Computed values

With r2SCAN+rVV10, we obtain for melt-quenched amorphous Zn-Sn-Al-O (cation ratio Zn:Sn:Al = 68:25:7) (remark: a learned potential made the glass) a density ρ of 5.820 g cm⁻³, an elastic modulus (E) of 111 GPa, an average cation coordination of 4.72, an average bond length of 2.007 Å and a formation energy per atom of -1.75 eV atom⁻¹.

With r2SCAN, we obtain for amorphous In79Sn21 oxide (remark: a learned potential made the glass) a low-frequency dielectric constant of 15.7.